Calculated properties

According to PBEsol, gold replacing gallium in rhombohedral indium gallium zinc oxide (ZnInGaO4) (R3m) (ordered host, defect in charge state 0) has a distance between Au and its nearest O neighbour of 1.99 angstrom, a spring constant for stretching between gold and the closest oxygen atom of 14.6 eV/Å², an interatomic distance r_Au–O (2nd nearest O) of 2.00 angstrom, an Au–O stretching force constant for the 2nd nearest O atom of 13.7 eV/Å², an interatomic distance r(Au–O) to the 3rd through 4th closest O atoms of 2.02 angstrom and a k_stretch(Au–O) for the 3rd–4th nearest O of 11.3 eV/Å².
At the r2SCAN level, gold replacing magnesium in magnesium oxide (MgO) (net charge -1 e) shows an Au–O distance to the 6 nearest O neighbors of 2.34 angstrom and a k_stretch(Au–O) for the 6 nearest O atoms of 4.6 eV/Å².
At the HSE06 level, gold replacing zinc in zinc oxide (ZnO) (charge state -1, Au relaxed off-center) shows an Au···O contact distance for the 3rd to 4th closest of the O atoms adjacent to Au or to its site before relaxation of 2.61 angstrom and a k_stretch(Au–O) for the 3rd–4th closest O to Au among those adjacent to it or to its initial site of 0.9 eV/Å².